amorphous InGaZnO4, In atom (bonded to 6 O; 2.54 Å from the defect) at interstitial H (charge +1; as a hydroxyl; nearest metals Zn at 2.3 Å, Zn at 2.4 Å, Zn at 2.5 Å, In at 2.5 Å and In at 2.7 Å) / DFT-r2SCAN (remark: such values missed their lab check, which had only other elements; a learned potential made the glass) / quadrupole coupling C_Q of ¹¹⁵In 148 MHz / field-gradient asymmetry η 0.60